{"formula": "orthorhombic Ag₂PdO₂", "sg": "No. 71", "case": "biaxially strained by +2% in the (010) plane, cell otherwise fixed", "xc": "r2SCAN meta-GGA", "energy relative to the unstrained structure [meV atom⁻¹]": 6.159, "average in-plane normal stress (+ tensile, − compressive) [GPa]": 3.725}
{"formula": "monoclinic C₃H₉ClSi", "sg": "No. 11", "case": "under biaxial strain of +3% in the (100) plane", "xc": "rVV10", "energy relative to the unstrained structure [meV atom⁻¹]": 0.950, "average in-plane normal stress (+ tensile, − compressive) [GPa]": 0.430}
{"formula": "rhombohedral GaBPAs", "sg": "No. 160", "case": "under biaxial strain of +1.2% in the (0001) plane", "xc": "DFT (PBEsol)", "energy relative to the unstrained structure [meV atom⁻¹]": 3.158, "average in-plane normal stress (+ tensile, − compressive) [GPa]": 2.710}
{"formula": "tetragonal ordered GaP₀.₈₇₅Sb₀.₁₂₅", "sg": "No. 121", "case": "under biaxial strain of -1.6% in the (001) plane", "xc": "PET-OMAD-S (machine-learned potential)", "energy relative to the unstrained structure [meV atom⁻¹]": 4.047, "average in-plane normal stress (+ tensile, − compressive) [GPa]": -1.956}
{"formula": "triclinic C₆F₈O₄", "sg": "No. 2", "case": "+3% strain along [100], no Poisson relaxation", "xc": "rVV10", "energy relative to the unstrained structure [meV atom⁻¹]": 0.654, "uniaxial stress σ (positive in tension) [GPa]": 0.546}
{"formula": "CrFe2Ni5", "sg": "I4/mmm", "case": "-3% biaxial strain in the (001) plane, other dimensions held", "xc": "MEAM (force field)", "energy relative to the unstrained structure [meV atom⁻¹]": 28.53, "average in-plane normal stress (+ tensile, − compressive) [GPa]": -14.52}
{"formula": "Pb6S2SeTe3", "sg": "C2/m", "case": "+1.5% biaxial strain in the (001) plane", "xc": "WC", "energy relative to the unstrained structure [meV atom⁻¹]": 2.797, "average in-plane normal stress (+ tensile, − compressive) [GPa]": 1.010}
{"formula": "trigonal ordered Si₀.₅Ge₀.₁₂₅Sn₀.₃₇₅", "sg": "No. 156", "case": "biaxially strained by +1.6% in the (0001) plane, cell otherwise fixed", "xc": "GFN1-xTB (tight binding)", "energy relative to the unstrained structure [meV atom⁻¹]": 5.713, "average in-plane normal stress (+ tensile, − compressive) [GPa]": 2.135}